Calculated properties

1. baddeleyite-type hafnium(IV) oxide, +3% uniaxial strain parallel to [001]: PET-OMAD-S (machine-learned potential) Tr(κL)/3 at room temperature 10.04 W/(m K), direction-averaged lattice contribution to the thermal conductivity at room temperature with every element isotopically pure 10.07 W/(m K); vs observed: unstrained HfO2 (monoclinic, P21/c): thermal conductivity = 1.14 W/(m K)
2. ordered TaAs0.5P1.5 (P1, No. 1): HSE06 hybrid DFT (remark: doubtful: it includes the strain energy of another functional's geometry) E_mix (ref. TaAs2 and TaP2, both C2/m) 6.535 meV/atom
3. CrB-type yttrium monosilicide, -4.5% [010] uniaxial strain, lateral dimensions fixed: HSE06 hybrid DFT lowest zone-center optical phonon frequency (negative if imaginary) 164.8 cm^-1
4. Ca3SnPb2Se6 (C2/m, No. 12): DFT-LDA (remark: doubtful: the gap is so narrow that the bands may be inverted) hole effective mass (harmonic mean over directions) 0.073 mₑ
5. CdHgS2 (R3m), at 3 GPa: HSE06 hybrid DFT cell length a 4.115 Å, unit-cell edge length c 40.24 Å, density 6.368 g/cm3, mean nearest-neighbour (NN) spacing 2.517 Å, minimum distance from Cd to its nearest neighbors 2.512 Å, maximum distance from Cd to its first-shell neighbors 2.514 Å
6. Ni6CoSb (P-6m2, No. 187): PBEsol+SOC net spin moment 0.5 μ_B/atom
7. Cu4SeO (P-43m, No. 215): BLYP (remark: doubtful: the cell and its end members may not have kept one structure) E_mix (ref. Cu2O and Cu2Se, both Pn-3m) 8.483 meV/atom
8. In3SbTe2 (indium antimony telluride) (Immm, No. 71), pressure: 0.5 GPa: r2SCAN meta-GGA (remark: without LO-TO splitting) highest-frequency Γ mode without LO–TO splitting 129 cm^-1
9. ordered SnSe0.75Te0.25 (R-3m, No. 166): GAM lowest zone-center optical phonon frequency (negative if imaginary) -81.63 cm^-1
10. Pd5AgS (P4/mmm, No. 123): DFT-LDA average volume per atom 15 Å^3/atom
11. B2Al2NAs3 (C2, No. 5): DFT-LDA (remark: doubtful: it includes the strain energy of another functional's geometry) enthalpy of formation -0.3 eV/atom
12. Sr2CaTe3 (P-3m1, No. 164): HLE17 effective mass of electrons 0.45 mₑ